compound	symmetry	method	saturation magnetization [T]	spin polarization at the Fermi level [%]
VMnGaC	P-3m1, No. 164	r2SCAN	0.61	-36